First-principles data

Within r2SCAN, CsNaS (P4/nmm, no. 129) is found to have an E$_{form}$ of -1.3 eV/atom.
Within r²SCAN+rVV10, CdMoBr6 (C2) is found to have a net spin moment of 0.2 μB per atom.
K$_4$Cr$_3$O$_6$Cl$_7$ (P$\bar{1}$, no. 2) was studied in r2SCAN, where its volume equals 25 Å³ per atom.
Ba$_3$P$_4$ (Fdd2, no. 43) was studied in r²SCAN+rVV10, where its calculated E$_{gap}$ equals 0.7 eV.
Cs$_3$Co$_2$O$_5$ (Pm, no. 6) was studied in r²SCAN+U, where its E$_{form}$ equals -1.4 eV/atom.
Within PBE, CsCl-type MnHg (Pm-3m) is found to have a net spin moment of 0.0 μB per atom.
Within r2SCAN, NbCo$_2$Pd (I4/mmm, no. 139) is found to have a volume of 14 Å³ per atom.
ZrMnSn (P$\bar{6}$2m, no. 189) was studied in r2SCAN, where its largest local moment equals 3.77 μ_B, its saturation magnetic polarisation J$_s$ equals 0.56 T, its absolute spin polarisation at the Fermi level equals 7 % and its lowest energy among non-FM spin configurations, referenced to FM equals 112 meV per magnetic atom.
Within r2SCAN, FeAl2O4 (I41/amd) is found to have an E$_{form}$ of -2.7 eV/atom. In experiments on FeAl2O4 (Fd-3m), the formation enthalpy is -470 kcal/mol (298 K).
FeVO(PO$_4$) (C2/c, no. 15) was studied in r²SCAN+U, where its mass per unit volume equals 4.04 g/cm^3.
BaMg$_5$Sb$_4$ (P3m1, no. 156) was studied in HSEsol, where its volume equals 31 Å³ per atom.
Cs$_2$CuSb (Cmcm, no. 63) was studied in HSE06 with spin-orbit coupling, where its calculated E$_{gap}$ equals 1.8 eV.
Rb4Cu2Mg5S8 (P-42m) was studied in r2SCAN, where its net spin moment equals 0.0 μB per atom.
Cs2GeSe3 (C2/m) was studied in PBE, where its net spin moment equals 0.0 μB per atom.
Ca$_2$Hf$_2$Si$_2$C (I4/mmm, no. 139) was studied in r2SCAN, where its volume equals 21 Å³ per atom.
NiCr$_2$O$_7$ (C2, no. 5) was studied in r²SCAN+U, where its E$_{form}$ equals -1.5 eV/atom.
Within HSE06, Cs3LiS2 (P21/m) is found to have a calculated E$_{gap}$ of 3.1 eV.
KNiH3 (Pm-3m) was studied in PBE, where its net spin moment equals 0.0 μB per atom.
Within r²SCAN+rVV10, TiOF (Cmmm) is found to have a mass per unit volume of 4.01 g/cm^3, a formation energy ΔE$_{cp}$ relative to the most competing phases of 79 meV atom⁻¹ and a cohesive energy of 6.24 eV/atom. As measured, TiOF (rutile, P42/mnm) has a density of 4.22 g/cm³ (X-ray density, X-ray cell).
GdNbH8 (C2/c) was studied in r2SCAN, where its volume equals 9 Å³ per atom.
Within r2SCAN, Zr3Ti2Sb3As (P63/mcm) is found to have a net spin moment of 0.0 μB per atom.
Bi$_2$ZnFeO$_6$ (Pm, no. 6) was studied in r²SCAN+U, where its volume equals 13 Å³ per atom.
Cs3Cr2Br2Cl7 (Cm) was studied in r²SCAN+U, where its mass per unit volume equals 3.54 g/cm^3 and its formation energy ΔE$_{cp}$ relative to the most competing phases equals 15 meV atom⁻¹.
Within r2SCAN, Rb$_2$HgSiS$_4$ (I$\bar{4}$2m, no. 121) is found to have a volume of 27 Å³ per atom.